(110) AgIrZrSc surface in F$\bar{4}$3m, 7.0 Å film | HSE06 (remark: doubtful: it includes the strain energy of another functional's geometry) | surface formation energy: 1.39 J m⁻²
PtV$_3$Zr$_2$ in P6$_3$/mmc, neutral platinum on the zirconium site, 36-atom cell | optB88-vdW | electronic density of states near the Fermi level (within about 0.4 eV): 1.095 states/eV per atom
ScSbTe in Pnma, (100) surface, 15.0 Å film | PBEsol | electronic density of states near the Fermi level (within about 0.2 eV): 0.340 states/eV per atom
(110) Ag$_4$Pd$_5$Mg surface in P4/mmm, 8.9 Å film | r2SCAN+SOC | work function Φ: 4.59 eV
SnZnRhIr, slab cut parallel to the (110) plane, about 9 Å thick, with Ru for the outermost Ir | HSE06 | work function Φ: 4.70 eV
PbSiGe$_{16}$C$_2$ in Pm | r2SCAN (remark: doubtful: it includes the strain energy of another functional's geometry) | E$_{form}$: 0.33 eV atom⁻¹
ZnMg$_4$CdO$_6$ in Cm, neutral magnesium vacancy (site 1 of 4), 36-atom cell, from the pure elements | r2SCAN | formation enthalpy: 9.01 eV
Sr$_4$GeTeI$_2$ in P2/m, neutral tellurium on the strontium site (next to 2 Ge, 3 I and 1 Te), 32-atom cell | HSE06 | calculated largest energy gap near the Fermi level: 0.943 eV | calculated energy of the lowest unoccupied state relative to the highest occupied state: 0.943 eV